First-principles data

1. TaNb₂N₃(101̄0) [P6̄2m], 8.9 Å slab: r²SCAN+rVV10 (remark: doubtful: it includes the strain energy of another functional's geometry) surface energy σ 3.15 J m⁻²
2. ordered Mg₀.₂₅Zn₀.₇₅O(010) [Cm], 4.9 Å slab: RPBE IP 5.31 eV
3. ordered InP₀.₅As₀.₅(112̄0) [R3m], 8.5 Å slab: r²SCAN conduction band minimum below the vacuum level 3.88 eV
4. PtCuAl3 [P3m1], (11-20) surface, 8.5 Å film: GGA-PBE electronic density of states near the Fermi level (within about 0.2 eV) 0.294 states/eV per atom
5. LiBiHfTiO6 [R3]: SevenNet-l3i5 (machine-learned potential) bulk modulus B 103 GPa
6. SnSi₂CGe₂ [Imm2]: LDA E_form 0.39 eV atom⁻¹
7. ordered In₀.₅Ga₀.₅Se [R3m], freestanding sheet, 1 layer thick: PBE+D3(BJ) (remark: doubtful) conduction band minimum below the vacuum level 4.24 eV
8. AlS, sheet: HSE IP 6.62 eV
9. SrEuSi3Ge [Imm2]: r²SCAN (remark: doubtful: it includes the strain energy of another functional's geometry) alloy formation enthalpy from the I4̄m2 parent compounds SrEuGe₄ and SrEuSi₄ 11.21 meV atom⁻¹
10. body-centered tetragonal In: r²SCAN (remark: doubtful: the cell's symmetry or starting geometry may have kept it from a lower structure) lattice parameter along the a axis 3.391 angstrom, c 4.572 angstrom; vs measured: a = 4.598 Å (tetragonal, 298 K, face-centred cell)
11. LiPd7 [Fm-3m], Mg substituting for Li, 1 in 4: r²SCAN (remark: doubtful) ΔE_sub -0.81 eV
12. MgCd3O4 [Amm2], (010) surface, 13.0 Å film: HSE calculated lowest direct bandgap 1.644 eV